Simulation summary

| formula | symmetry | theory | result |
|---|---|---|---|
| LaPd | Cmcm | r²SCAN | interband imaginary permittivity ε″ at 3 eV 12; interband imaginary permittivity ε″ at 5 eV 8.1 |
| barium palladium silicide BaPd4Si12 | Im-3 | r²SCAN | interband imaginary permittivity ε″ at 3 eV 18; interband imaginary permittivity ε″ at 5 eV 7.6 |
| L12-ordered AgAu3 | - | r²SCAN | interband imaginary permittivity ε″ at 3 eV 7.9; interband imaginary permittivity ε″ at 5 eV 4.2 |
| strontium ruthenium phosphide SrRu4P3 | P4/mmm | r²SCAN | interband imaginary permittivity ε″ at 3 eV 10; interband imaginary permittivity ε″ at 5 eV 9.4 |
| FeRh5Pd2 | I4/mmm | r²SCAN | interband imaginary permittivity ε″ at 3 eV 14; interband imaginary permittivity ε″ at 5 eV 4.4 |
| ZnTi4N2S | P-6m2 | r²SCAN | interband imaginary permittivity ε″ at 3 eV 11; interband imaginary permittivity ε″ at 5 eV 8.9 |
| barium nickel ruthenium arsenide BaNiRuAs2 | I-4m2 | r²SCAN | interband imaginary permittivity ε″ at 3 eV 9.0; interband imaginary permittivity ε″ at 5 eV 7.5 |
| intermetallic SrNi3Zn9 | C2/m | r²SCAN | interband imaginary permittivity ε″ at 0.5 eV 117; interband imaginary permittivity ε″ at 0.75 eV 58; interband imaginary permittivity ε″ at 1 eV 36; interband imaginary permittivity ε″ at 1.25 eV 26; interband imaginary permittivity ε″ at 1.5 eV 20; interband imaginary permittivity ε″ at 2 eV 19 |
| neodymium aluminum carbide Nd3AlC | Pm-3m | r²SCAN | interband imaginary permittivity ε″ at 3 eV 12; interband imaginary permittivity ε″ at 5 eV 4.9 |
| intermetallic LaMg2GaSn | I4mm | r²SCAN | interband imaginary permittivity ε″ at 3 eV 13; interband imaginary permittivity ε″ at 5 eV 8.2 |
| intermetallic MgPt3Cu2 | Cmmm | r²SCAN | interband imaginary permittivity ε″ at 0.5 eV 72; interband imaginary permittivity ε″ at 0.75 eV 44; interband imaginary permittivity ε″ at 1 eV 30; interband imaginary permittivity ε″ at 1.25 eV 23; interband imaginary permittivity ε″ at 1.5 eV 20; interband imaginary permittivity ε″ at 2 eV 16 |
| ScTi2TaC4 | I4/mmm | r²SCAN | interband imaginary permittivity ε″ at 0.5 eV 31; interband imaginary permittivity ε″ at 0.75 eV 33; interband imaginary permittivity ε″ at 1 eV 27; interband imaginary permittivity ε″ at 1.25 eV 22; interband imaginary permittivity ε″ at 1.5 eV 18; interband imaginary permittivity ε″ at 2 eV 16 |
| intermetallic Sr2Ni2Cu | Immm | r²SCAN | interband imaginary permittivity ε″ at 0.5 eV 41; interband imaginary permittivity ε″ at 0.75 eV 35; interband imaginary permittivity ε″ at 1 eV 24; interband imaginary permittivity ε″ at 1.25 eV 22; interband imaginary permittivity ε″ at 1.5 eV 17; interband imaginary permittivity ε″ at 2 eV 13 |
| intermetallic In10GaSn4 | I4/m | r²SCAN | interband imaginary permittivity ε″ at 0.5 eV 122; interband imaginary permittivity ε″ at 0.75 eV 103; interband imaginary permittivity ε″ at 1 eV 73; interband imaginary permittivity ε″ at 1.25 eV 49; interband imaginary permittivity ε″ at 1.5 eV 32; interband imaginary permittivity ε″ at 2 eV 19 |
| intermetallic BaNi4In6 | I-42m | r²SCAN | interband imaginary permittivity ε″ at 3 eV 16; interband imaginary permittivity ε″ at 5 eV 6.3 |
| scandium aluminum oxide Sc3AlO | Cmmm | r²SCAN | interband imaginary permittivity ε″ at 3 eV 13; interband imaginary permittivity ε″ at 5 eV 7.2 |